Computed values

[PBEsol (partly with r2SCAN force constants) + T-matrix and Boltzmann transport] 4H-silicon carbide, Pb incorporated on the Si sublattice, 4H polytype, hexagonal (h) Si site, neutral, averaged over directions (remark: the same calculation in r2SCAN missed its lab check; from a small supercell, whose images affect the defect strongly): κ_lat(300 K) at a defect concentration of 1×10¹⁷ cm⁻³ = 418 W/(m·K), lattice thermal conductivity (LTC) with 1 × 10^18 defects/cm^3 at T = 300 K = 382 W/(m·K), lattice thermal conductivity at 300 K for a defect concentration of 1 × 10¹⁹ cm⁻³ = 281 W/(m·K), κL at 300 K with 1 × 10²⁰ defects/cm³ = 130 W/(m·K)
[rev-vdW-DF2] CH3OH adsorbed on the Mo(110) surface with 2.3 preadsorbed Cp ligands per nm², 1.75 nm² cell: net QTAIM charge on the adsorbate = -0.08 e, change in surface work function after adsorption = -0.07 eV, highest harmonic vibrational frequency of the adsorbate = 3135 1/cm
[PBEsol ΔSCF on r2SCAN+rVV10 geometries] β-Si3N4(0001) with 6.0 NH2 and 6.0 NH per nm², surface Si atom (bonded to 3 N, and to O of the adsorbate; 1.5 Å below the adsorbate-free surface's top heavy atom) beside reacted O3 (split into O2 (on Si) and H2NO (with NH2 from the slab, with no bond to the surface)), coverage 0.67 per nm² (remark: its lab check passed, but had no case like this; other products may be lower): BE(Si 2p3/2) relative to E_vac of the surface prior to adsorption (single-line experimental calibration) = 104.94 eV, ΔEB(Si 2p3/2) relative to the substrate line = 0.39 eV
[RPBE ΔSCF on r2SCAN+rVV10 geometries] bare NiAl(110), I atom (bonded to Ti, and to Al of the surface; one of 2 alike) of intact adsorbed TiI4, coverage 1.08 per nm² (remark: its lab check passed, but had no case like this; at best metastable, as a reacted form is lower): BE(I 3d5/2) relative to the Fermi edge with single-line experimental calibration = 619.47 eV
[HSE06 on r2SCAN+rVV10 geometries] free-standing (001) slab of polar orthorhombic (Pca21) HfO2 with 4 cation layers, polar axis c, with 2 H2O taken up on each face per 26 Å² cell (remark: not checked against measurements; includes the effect of the field from its faces' net charge; it may have no barrier to the lower form; only metastable): slab energy in excess of the bulk crystal and free H2O at 0 K, divided by the total area of both surfaces = 0.110 J/m2, excess energy over the bulk monoclinic (P21/c) polymorph and free H2O molecules at 0 K = 117.5 meV per cation
[PW6B95-D3(BJ)//ωB97X-D3(BJ)] reactant complex of the gas-phase abstraction Mo(PhEt)2 + H → Mo(cyclo[C(CH2CH2)CHCHCHCHCH])(PhEt) + H2, doublet; PhEt: ethylbenzene (remark: not checked against measurements): relative enthalpy at 298 K (vs. separated reactants) = -1.9 kJ/mol
[r2SCAN+rVV10//rev-vdW-DF2] atomic F adsorbed on Ni-terminated δ-Ni2Si(100) (axes b < a < c) (remark: the same calculation in rev-vdW-DF2 missed its lab check on binding energies): harmonic-oscillator adsorption free energy at 10 Pa, 200 °C = -3.58 eV, harmonic-oscillator adsorption free energy at 10 Pa, 300 °C = -3.38 eV, harmonic-oscillator adsorption free energy at 10 Pa, 400 °C = -3.17 eV
[B2GP-PLYP-D3(BJ)//ωB97X-D3(BJ)] gaseous AlH2Me, name: dihydrido(methyl)aluminium: vertical ionisation energy (VIE) = 10.51 eV, adiabatic ionization potential = 9.48 eV